At the r²SCAN+D3(BJ) level, Au2ClF3 (C2) shows an energy of mixing from AuF2 and AuCl2 in the Cmce structure of -6.858 meV/atom.